{"formula": "O vacancy with added 2 H near the interface of amorphous Al2O3 on SnO(001)", "case": "1.1 Å into the amorphous Al2O3 from interface 1", "xc": "HSE06+D3(BJ)", "remark": "one site in one model; not checked against measurements", "binding energy (positive if bound) relative to 2 separate atoms of interstitial H 4.9 Å into the amorphous Al2O3 (Fermi level at the VBM of SnO) [eV]": 0.02, "binding energy (positive if bound) relative to 2 separate atoms of interstitial H 4.9 Å into the amorphous Al2O3 (Fermi level at mid-gap of SnO) [eV]": 0.26, "binding energy (positive if bound) relative to 2 separate atoms of interstitial H 4.9 Å into the amorphous Al2O3 (Fermi level at the CBM of SnO) [eV]": 0.51}